{"formula": "GaLaTe2", "sg": "P21/m", "xc": "strained cells' levels (r2SCAN, without spin-orbit coupling)", "valence-band deformation potential [eV]": 1.5}
{"formula": "AlGaN2", "sg": "P3m1", "xc": "strained cells' levels (r2SCAN, without spin-orbit coupling)", "valence-band deformation potential [eV]": 3.3}
{"formula": "SnGe4Te4Se", "sg": "R3m", "xc": "strained cells' levels (r2SCAN, without spin-orbit coupling)", "valence-band deformation potential [eV]": 3.7}
{"formula": "Tl3NbSe4", "sg": "I-43m", "xc": "strained cells' levels (r2SCAN, without spin-orbit coupling)", "valence-band deformation potential [eV]": 2.2}